{"formula": "low-k organosilicate glass (SiCOH) with a 2:3 CH3:Si ratio (Si27C18O45H54 supercell)", "case": "one He atom", "xc": "r2SCAN+rVV10", "remark": "not checked against measurements; the glass is a bond-switching model", "solution energy at the most stable site (relative to the free gas, negative if bound, median of 5 cells) [eV]": -0.04, "E_sol + ΔZPE (lowest-energy site, free-gas reference, negative if bound, median of 5 cells) [eV]": -0.02}